When a (100)-oriented surface of MgTi4S8 (magnesium titanium sulfide) (space group F-43m, #216) is calculated with DFT (r2SCAN), the work function is 5.0 eV.